| crystal | space group | case | theory | remark | result |
|---|---|---|---|---|---|
| an isolated pair of neutral Si and Ta atoms | - | lowest electronic state found, spin-unrestricted | scalar-relativistic CCSD(T) | unlike r2SCAN's | net number of unpaired electrons at 1.5 Å 1; net number of unpaired electrons at 1.6 Å 1; net number of unpaired electrons at 2.2 Å 1 |
| reaction Ir(hfac)(CO)2* → Ir(CF3C(O)CC(CF3)O)(CO)2* + H* on Ir(111) | - | hfac: hexafluoroacetylacetonate | rev-vdW-DF2 | this method puts whole depositions too far uphill | ΔE_rxn (species adsorbed separately) -0.10 eV |
| aqueous reaction HF + H8O7Si5 (SMILES O[Si]12O[SiH2]O[SiH](O[SiH2]O1)O[SiH2]O2) → H9FO7Si5 (SMILES O[SiH2]O[SiH]1O[SiH2]O[Si](O)(F)O[SiH2]O1) | - | pure water as a continuum only, non-dissociated solutes at 1 mol/L | DLPNO-CCSD(T)/CBS//B3LYP-D4 plus ωB97M-V/SMD solvation | checked against only a few measurements; the continuum hydrates HF too weakly | Gibbs free energy of reaction at 25 °C -11.2 kJ mol⁻¹ |
| amorphous mixed oxide of indium, gallium and zinc in the atomic proportions 2:1:2 | - | In atom (bonded to 6 O; 2.73 Å from the defect) at interstitial H (charge +1; as a hydroxyl; nearest metals In at 2.6 Å, Zn at 2.7 Å, In at 2.7 Å, In at 2.7 Å and In at 2.8 Å) | HSE06 on r2SCAN geometries | such values missed their lab check, which had only other elements; a learned potential made the glass | ¹¹⁵In quadrupolar coupling constant C_Q -147 MHz |
| α-quartz silicon(IV) oxide | - | As–Al defect pair (As_Si–Al_Si), charge +1, spin 1/2, about C1 symmetry, nucleus: O with 1 Si at 1.60 Å and 1 Al at 1.68 Å, 2.77 Å from the atom with the most spin | r2SCAN on HSE06 geometries | HSE06, which gave the structure, may spread the hole too far; in a test radical the isotropic part was over 25% off the all-electron value | isotropic part of the ¹⁷O hyperfine tensor -11.3 MHz; A_dip(¹⁷O) (A∥ = A_iso + 2A_dip) -18.4 MHz |
| reaction Co(CH3NC(CH2)NCH3)(Me-amd)* → Co(Me-amd)* + CH3NC(CH2)NCH3* on Si-terminated CoSi2(111) | - | Me-amd: N,N'-dimethylacetamidinate | rev-vdW-DF2 | this method missed its lab check; the barrier may be too low, as DFT didn't follow the whole path | forward activation barrier from the adsorbed reactant 1.02 eV |
| decomposition of surface-bound CH3N(CH)CH2CH(CH3)O to surface-bound CH3N(C)CH2CH(CH3)O and hydrogen adatom on Ni(111) | - | - | r2SCAN+rVV10//rev-vdW-DF2 | the same calculation in rev-vdW-DF2 missed its lab check | forward activation barrier from the adsorbed reactant 0.13 eV |
| gaseous GeH(vinyl) | - | name: hydrido(vinyl)germanium | ωB97M-V//ωB97X-D3(BJ) | - | cation relaxation energy (E_rearranged − E_neutral geometry) -1.61 eV; anion relaxation energy (E_relaxed − E_neutral geometry) -0.05 eV |
| bare Pt(111) | - | reaction Ru(tmm)(CO)3 → C7H5O3Ru* + H* (by C-H scission; Ru(tmm)(CO)3 = tricarbonyl(trimethylenemethane)ruthenium), 1.07 nm² cell | r2SCAN+rVV10 | this method missed its lab check on barriers; its electronic state is in doubt | TS energy relative to separated reactants -3.03 eV |
| reaction of the F⁻ anion with SiF3–OSiF3 (model compound for SiO2) that cleaves the Si–O linkage in water | - | associative attack at 1 molar etchant, with 3 more water molecules included explicitly | ωB97M-V/SMD//B3LYP-D4 | this method missed its lab check | gas-phase electronic contribution to the activation free energy at 25 °C 64.4 kJ mol⁻¹; continuum solvation contribution to the Gibbs energy of activation at 25 °C -17.1 kJ mol⁻¹; zero-point energy contribution to the Gibbs free energy of activation at 25 °C -9.2 kJ mol⁻¹; thermal enthalpy term ΔH‡_therm of the Gibbs energy of activation at 25 °C -3.2 kJ mol⁻¹; −TΔ‡S (25 °C) 6.2 kJ mol⁻¹ |
| bare Mo(110) | - | Mo(CO)6 adsorbed on a full inhibitor layer of 1-hexyne (bound by BuCCH → C6H9* + ½ H2; 5.9 per nm²), 1.54 nm² cell, gas at 10 Pa | transition-state theory on optB88-vdW//r2SCAN+rVV10 | not checked against measurements; with estimated vibrations | base-10 logarithm of the equilibrium fractional coverage of the intact adsorbate at 250 °C, without reactions -9.0 |
| bare InP (110) substrate | - | Hf atom (bonded to 4 Cl, and to P of the surface) of intact adsorbed HfCl4, adsorbed at an areal density of 0.68/nm² | r2SCAN ΔSCF on r2SCAN+rVV10 geometries | not checked against measurements; less sure for a transition metal in a compound | Hf 4f7/2 BE shift, initial-state part (reference: Hf bonded to 4 Cl in gas-phase HfCl4) -0.29 eV |
| gas-phase reaction BMe2(Me-amd) → BMe2 + Me-amd | - | Me-amd: N,N'-dimethylacetamidinato | ωB97M-V//PBE0-D3(BJ) | not checked against measurements | bond dissociation enthalpy (BDE) at 298 K 501.6 kJ mol⁻¹; ΔrG (298 K, 1 bar) 442 kJ mol⁻¹; ΔrG (500 K, 1 bar) 401 kJ mol⁻¹; ΔrG (700 K, 1 bar) 360 kJ mol⁻¹ |
| isolated neutral O–Ni atom pair | - | lowest electronic state found, relative to the separated-atom limit | scalar-relativistic r2SCAN | not checked against measurements | pair interaction energy at an interatomic distance of 0.125 Å 10764.5 eV; pair interaction energy at an interatomic distance of 0.15 Å 7771.6 eV; pair interaction energy at an interatomic distance of 0.2 Å 4398.8 eV; pair interaction energy at an interatomic distance of 0.25 Å 2723.2 eV; pair interaction energy at an interatomic distance of 0.3 Å 1813.0 eV; pair interaction energy at an interatomic distance of 0.35 Å 1264.6 eV |
| bare W(110) | - | surface W atom (bonded to 10 W, and to I of the adsorbate; level with the adsorbate-free surface's top heavy atom; one of 4 alike) beside intact adsorbed HfI4, coverage 0.88 per nm² | r2SCAN ΔSCF on r2SCAN+rVV10 geometries | its lab check passed, but had no case like this; partly dissociated, with a bond stretched by over 18% | binding energy Eb of the tungsten 4f7/2 level with respect to the Fermi energy after calibration to one experimental line 31.17 eV; XPS chemical shift of W 4f7/2 from the substrate component -0.22 eV; W 4f7/2 XPS shift due to initial-state effects, measured from the substrate's own peak -0.06 eV; final-state (screening) contribution to the W 4f7/2 binding energy shift from the substrate line -0.16 eV |
| clean (0001) surface of ruthenium | - | full inhibitor layer of 1-hexyne (bound by BuCCH → C6H9* + ½ H2), 1.57 nm² periodic slab, molecular surface concentration 6.3 nm⁻² | r2SCAN+rVV10 | this method missed its lab check on layers' densities and losses | average reaction energy per molecule -2.61 eV; ΔEr of re-attaching the weakest-held molecule -2.05 eV |
| wurtzite GaN alloyed with Zn and Ti at 16.7% and 16.7% of the cation sites, respectively | - | (0001) epitaxial film, -2% biaxial strain, alloy modeled by one Ga32Zn8Ti8N48 SQS | LDA | not checked against measurements | low-frequency dielectric constant for E ⊥ c, clamped cell 11.36; static dielectric constant along c at fixed strain 12.96 |
| GaF3(01-12) at its fivefold site | - | reaction Ga* + 3 F* + Hacac(g) → Ga vacancy + GaF2(acac)(g) + HF(g) at a top Ga atom (originally bonded to 5 F), 2.01 nm² cell | HSE06-D3(BJ)//r2SCAN+rVV10 | r2SCAN+rVV10 missed its lab check on which materials etch | ΔE_overall per atom removed 3.16 eV |
| amorphous InGaZnO4 (cooled at 3 K/ps) | - | Zn atom (neighbours O at 1.85, 1.90 and 2.02 Å; H at 1.66 Å; nearest metal Zn at 2.81 Å; 1.62 Å from the defect) at an O vacancy holding one H (charge -1; as H on metal; the missing O was bonded to 1 In, 1 Ga and 2 Zn; nearest metals Zn at 1.6 Å, Zn at 1.9 Å, Ga at 2.2 Å, In at 2.6 Å and Ga at 3.0 Å) | LAK on r2SCAN geometries | such values missed their lab check; a learned potential made the glass; metals trap two of the electrons, and in HSE06 such forms are almost never as stable as charge +1 | ⁶⁷Zn quadrupole coupling constant (C_Q) -27.4 MHz; EFG asymmetry parameter η 0.28 |
| rocksalt titanium(III) nitride | - | vacancy–As defect pair (V_N–As_N), in the lowest-energy configuration along its migration path | r2SCAN | a rival form or path lies close; not checked against measurements | minimum principal component of the elastic dipole tensor (positive = expansive) 24.3 eV; middle principal value of the elastic dipole tensor Pij (positive = expands the crystal) 27.0 eV; largest principal value of the elastic dipole tensor (positive for lattice expansion) 29.9 eV |
| wurtzite AlN with Si on 12.5% of the cation sites and compensating vacancies on 4.17% of the cation sites | - | stress-free, one quasi-random Al40Si6N48 cell, uniform polarization reversal through the layered hexagonal structure | PBEsol | the same calculation in r2SCAN+rVV10 missed its lab check; real films switch at far lower fields | intrinsic coercive field for forward switching, from the steepest slope of the energy path 26.8 MV/cm; Ec,int from the path's maximum slope, backward direction 25.6 MV/cm |
| clean (111) surface of copper | - | reaction C11H19O2* + H2 → Hthd + H* at a full inhibitor layer of 2,2,6,6-tetramethyl-3,5-heptanedione (enol) (bound by Hthd → C11H19O2* + ½ H2; 1.3 per nm²), 1.48 nm² of surface per supercell | rev-vdW-DF2//r2SCAN+rVV10 | r2SCAN+rVV10 missed its lab check on layers' densities and losses | barrier height measured from the adsorbed state 0.33 eV; TS energy relative to separated reactants 0.37 eV; ΔE_rxn (separated reactants → adsorbed products) -0.82 eV; ΔEr for non-interacting reactants going to non-interacting products 0.11 eV; desorption energy of the gaseous by-product 0.93 eV |
| orthorhombic titanium monosilicide | Pnma | freestanding 0.45-nm-diameter nanowire oriented along the [010] direction, modeled as a periodic Ti2Si2 cell of 4 atoms | r2SCAN | magnetic here, unlike the bulk, perhaps spuriously | average relaxation-induced bond strain with respect to the ideal as-cut geometry 0.1 %; largest center-to-center distance between atoms across the nanowire 2.6 angstrom |
| one niobium atom on an unsupported 1H-phase WSe2 monolayer with one selenium vacancy on the upper side | - | - | RPBE on r2SCAN+rVV10 geometries | the same calculation in r2SCAN+rVV10 missed its lab check | E_bind at the most favourable binding site, free-atom reference, positive when bound 4.66 eV; ΔE at the most stable site, relative to an adatom on the defect-free sheet -3.43 eV |